Simulation summary

Crystal & Symmetry & Theory & Remark & Result \\
\hline
Ge3 S1 Se1 Sn3 Te4 & No. 8 & optPBE-vdW & doubtful: the cells may differ in a second way, such as a distortion that only some of them made, so their differences needn't come from the stated change & mixing energy relative to Sn$_3$Ge$_3$Se$_2$Te$_4$ and Sn$_3$Ge$_3$S$_2$Te$_4$ in the Cm structure 1.201 meV/atom \\
Cr2 Mn1 Zr1 & No. 216 & DFT (r2SCAN) & - & density of electronic states g(E) within roughly 0.2 eV on either side of the Fermi level 0.741 states/eV per atom; average Fermi velocity 3.810 10⁵ m/s \\